DFT results

At the GFN1-xTB (tight binding) level, CoNi4Si10 in R-3m (-1.5% uniaxial strain along [0001]) shows an atomic volume of 14.6 A^3/atom. According to DFT-PBEsol, InScO₃ in R3̄ has a stiffness matrix element C33 of 233.0 GPa, a stiffness matrix element C44 of 72.39 GPa, a ν_H of 0.320, a polycrystalline longitudinal elastic wave velocity v_l of 6.938 km/s, a v_t (polycrystal) of 3.569 km/s and a θ_D from the mean sound velocity of 517.2 K. At the DFT-r2SCAN level, hafnium titanate in Pmmm (under uniaxial strain of -3.6% in the [100] direction, other dimensions fixed) shows a calculated smallest valence-to-conduction band gap at the same k-point of 2.377 eV. According to DFT-PBE, rock-salt GeSe in Fm-3m has a polycrystalline longitudinal elastic wave velocity v_l of 4.565 km/s, a v_t (polycrystal) of 2.804 km/s and a θ_D from the mean sound velocity of 325.3 K.